PBEsol run on cubic perovskite potassium bismuthate, at 2 GPa finished: DOS at EF = 0.447 states/eV per atom, arithmetic mean of the Voigt and Reuss shear moduli = 75.41 GPa, polycrystalline Young's modulus (Hill) = 183.1 GPa, ν (Hill average) = 0.214, longitudinal wave velocity of the polycrystalline aggregate = 5.559 km s⁻¹, shear sound speed (polycrystalline) = 3.352 km s⁻¹
PBE run on ScGaN2 in P3m1 (remark: without LO-TO splitting) finished: ω_max(Γ) = 601 cm^-1
PBE run on WReS2Se2, sheet finished: mean nearest-neighbor separation = 2.443 Å, geometric thickness (center to center of the outermost atoms) = 3.608 Å, a = 3.217 Å, unit cell dimension b = 11.36 Å, mean Re-site bond distance (CN = 6) = 2.459 Å
MACE-MPA-0 (machine-learned potential) run on SrMn2SbBi in P3m1 (remark: without LO-TO splitting) finished: ω_max(Γ) = 152 cm^-1
PBEsol run on cobalt nickel silicide CoNi3Si8 in Pmmm finished: average volume per atom = 12.8 Å^3/atom
vdW-DF-cx run on ε-FeSi-type nickel monosilicide finished: DOS near EF (about ±0.2 eV) = 0.331 states/eV per atom
PET-OMAD-S (machine-learned potential) run on V3Nb3CN5 in Cm finished: compression modulus = 306 GPa
r²SCAN run on barium strontium ruthenium oxide BaSrRu2O6 in Imm2, at 20 GPa finished: magnetic moment per atom = 0.40 μ_B/atom